First-principles data

When a potassium-on-carbon substitution in 4H-silicon carbide (space group P6_3mc, no. 186) (on the 2b site with 4 Si neighbours at a mean 1.88 Å) is calculated with DFT-r2SCAN (remark: the spin is unsure), the unpaired electrons (charge -2) is 1 and the local moment on the K atom (charge -2, in its PAW sphere) is 0.02 μB.

We ran DFT-r2SCAN on fluorine at an interstitial site in sapphire (alumina) (remark: the spin is unsure; a lower state may be missing) and found that its unpaired electrons (charge +3) is 0.0, its unpaired electrons (charge +2) is 1, its unpaired electrons (charge +1) is 0.0, its unpaired electrons (charge -1) is 0.0 and its local moment on the F atom (charge +2, in its PAW sphere) is 0.01 μB.

We ran DFT-r2SCAN on Cd on Al's site in zinc-blende AlAs (space group F-43m) and found that its unpaired electrons (charge 0) is 1 and its unpaired electrons (charge -1) is 0.0.

We ran DFT-r2SCAN on Ge on Al's site in Al7BN8 (space group Cm) (an ordered alloy, on the 4b site with 4 N neighbours at a mean 1.88 Å) and found that its unpaired electrons (charge 0) is 1.

When Ni on Ta's site in Ta3N5 (space group Cmcm) (on the 8f site with 6 N neighbours at a mean 2.09 Å) is calculated with DFT-r2SCAN, the unpaired electrons (charge -1) is 0.0, the unpaired electrons (charge -2) is 1, the unpaired electrons (charge -3) is 2, the local moment on the Ni atom (charge -2, in its PAW sphere) is 0.84 μB and the local moment on the Ni atom (charge -3, in its PAW sphere) is 1.49 μB.

When a strontium-on-silicon substitution in ordered Ge0.25Si0.75 (space group P-4m2, no. 115) (an ordered alloy, on the 2g site with 2 Si + 2 Ge neighbours at a mean 2.38 Å) is calculated with DFT-r2SCAN, the unpaired electrons (charge 0) is 0.0, the unpaired electrons (charge -1) is 1, the unpaired electrons (charge -2) is 0.0 and the local moment on the Sr atom (charge -1, in its PAW sphere) is 0.03 μB.

We ran DFT-r2SCAN on a silicon-on-oxygen substitution in trigonal yttrium oxyfluoride and found that its unpaired electrons (charge +6) is 0.0, its unpaired electrons (charge +2) is 0.0, its unpaired electrons (charge +1) is 1, its unpaired electrons (charge 0) is 0.0, its unpaired electrons (charge -1) is 1 and its unpaired electrons (charge -2) is 0.0.

We ran r2SCAN+rVV10 on a chlorine-on-selenium substitution in 2H-molybdenum diselenide (space group P6_3/mmc, no. 194) (remark: the spin is unsure) and found that its unpaired electrons (charge +1) is 0.0, its unpaired electrons (charge 0) is 1, its unpaired electrons (charge -1) is 2, its local moment on the Cl atom (charge 0, in its PAW sphere) is 0.04 μB and its local moment on the Cl atom (charge -1, in its PAW sphere) is 0.06 μB.

We ran DFT-r2SCAN on an oxygen-on-nitrogen substitution in ordered Ga0.125Al0.875N (space group Cm, no. 8) (an ordered alloy, on the 4b site with 3 Al + 1 Ga neighbours at a mean 1.90 Å) and found that its unpaired electrons (charge 0) is 1.

When titanium at an interstitial site in monoclinic gallium oxide is calculated with DFT-r2SCAN (remark: the spin is unsure; a lower state may be missing), the unpaired electrons (charge +4) is 0.0, the unpaired electrons (charge +3) is 1, the unpaired electrons (charge +2) is 0.0 and the local moment on the Ti atom (charge +3, in its PAW sphere) is 0.80 μB.

When a tungsten-on-zirconium substitution in ordered PbZr0.5Ti0.5O3 (space group R3m, no. 160) is calculated with DFT-r2SCAN (remark: the spin is unsure), the unpaired electrons (charge +2) is 0.0, the unpaired electrons (charge +1) is 1 and the local moment on the W atom (charge +1, in its PAW sphere) is 0.66 μB.

When arsenic at an interstitial site in ordered In0.125Al0.875N (space group Cm, no. 8) (an ordered alloy) is calculated with DFT-r2SCAN (remark: the spin is unsure; a lower state may be missing), the unpaired electrons (charge +3) is 0.0, the unpaired electrons (charge +1) is 2, the unpaired electrons (charge 0) is 1, the unpaired electrons (charge -1) is 0.0, the local moment on the As atom (charge +1, in its PAW sphere) is 0.50 μB and the local moment on the As atom (charge 0, in its PAW sphere) is 0.31 μB.

When a molybdenum-on-zirconium substitution in polar orthorhombic zirconia is calculated with DFT-r2SCAN (remark: the spin is unsure), the unpaired electrons (charge -4) is 0.0, the local moment on the Mo atom (charge +1, in its PAW sphere) is 0.85 μB, the local moment on the Mo atom (charge 0, in its PAW sphere) is 1.68 μB, the local moment on the Mo atom (charge -1, in its PAW sphere) is 2.48 μB, the local moment on the Mo atom (charge -2, in its PAW sphere) is 1.86 μB and the local moment on the Mo atom (charge -3, in its PAW sphere) is 1.03 μB.

When a lithium-on-hafnium substitution in monoclinic hafnium oxide is calculated with DFT-r2SCAN, the unpaired electrons (charge -1) is 0.0, the unpaired electrons (charge -2) is 1 and the unpaired electrons (charge -3) is 0.0.

We ran DFT-r2SCAN on a carbon-on-germanium substitution in rutile germanium dioxide (space group P4_2/mnm, no. 136) and found that its unpaired electrons (charge +4) is 0.0, its unpaired electrons (charge +3) is 1, its unpaired electrons (charge +2) is 0.0, its unpaired electrons (charge +1) is 1 and its unpaired electrons (charge 0) is 0.0.

When chromium at an interstitial site in sinoite (disilicon dinitride oxide) is calculated with DFT-r2SCAN (remark: a lower state may be missing), the unpaired electrons (charge +2) is 4, the unpaired electrons (charge +1) is 5, the unpaired electrons (charge -2) is 2, the local moment on the Cr atom (charge +2, in its PAW sphere) is 3.38 μB, the local moment on the Cr atom (charge +1, in its PAW sphere) is 3.91 μB and the local moment on the Cr atom (charge -2, in its PAW sphere) is 2.12 μB.

When a nitrogen-on-oxygen substitution in tetragonal perovskite barium titanate (on the 2c site with 2 Ti neighbours at a mean 1.99 Å) is calculated with DFT-r2SCAN (remark: the perfect host is probably unstable at 0 K; the spin is unsure), the unpaired electrons (charge +5) is 0.0, the unpaired electrons (charge +4) is 1, the unpaired electrons (charge +2) is 1, the unpaired electrons (charge 0) is 1, the unpaired electrons (charge -1) is 0.0 and the local moment on the N atom (charge +4, in its PAW sphere) is 0.33 μB.

When a boron-on-germanium substitution in cristobalite-like germanium diselenide (space group I-42d, no. 122) is calculated with r2SCAN+rVV10, the unpaired electrons (charge +1) is 0.0, the unpaired electrons (charge 0) is 1 and the unpaired electrons (charge -1) is 0.0.

When chlorine at an interstitial site in boron nitride (BN) (space group F-43m, no. 216) is calculated with DFT-r2SCAN (remark: the spin is unsure; a lower state may be missing), the unpaired electrons (charge +1) is 0.0, the unpaired electrons (charge 0) is 1, the unpaired electrons (charge -1) is 0.0 and the local moment on the Cl atom (charge 0, in its PAW sphere) is -0.02 μB.

When interstitial C in GeAsSe (space group Pnna) is calculated with r2SCAN+rVV10 (remark: the spin is unsure; a lower state may be missing), the unpaired electrons (charge +1) is 1, the unpaired electrons (charge 0) is 0.0, the unpaired electrons (charge -1) is 1, the unpaired electrons (charge -2) is 0.0, the local moment on the C atom (charge +1, in its PAW sphere) is 0.01 μB and the local moment on the C atom (charge -1, in its PAW sphere) is -0.01 μB.

When an iron-on-magnesium substitution in normal spinel magnesium aluminate is calculated with DFT-r2SCAN, the unpaired electrons (charge +2) is 4, the unpaired electrons (charge +1) is 5, the unpaired electrons (charge 0) is 4, the unpaired electrons (charge -1) is 3, the local moment on the Fe atom (charge +2, in its PAW sphere) is 3.51 μB and the local moment on the Fe atom (charge +1, in its PAW sphere) is 4.07 μB.

We ran DFT-r2SCAN on Ce on Ta's site in B-Ta2O5 (space group C2/c) and found that its unpaired electrons (charge +1) is 0.0, its unpaired electrons (charge -1) is 0.0, its unpaired electrons (charge -2) is 1 and its local moment on the Ce atom (charge -2, in its PAW sphere) is 0.82 μB.

We ran DFT-r2SCAN on a sodium-on-aluminum substitution in ordered Sc0.125Al0.875N (space group Cm, no. 8) (an ordered alloy, on the 2a site with 4 N neighbours at a mean 1.91 Å) (remark: a lower state may be missing) and found that its unpaired electrons (charge -1) is 1 and its unpaired electrons (charge -2) is 0.0.

We ran DFT-r2SCAN on sodium at an interstitial site in yttrium aluminum garnet (YAG) (remark: a lower state may be missing) and found that its unpaired electrons (charge +1) is 0.0 and its unpaired electrons (charge 0) is 1.